DFT results

formula; space group; method; largest local spin moment inside an integration sphere [Bohr magnetons]
PtRh4Cr; Pmmm; r2SCAN; 2.64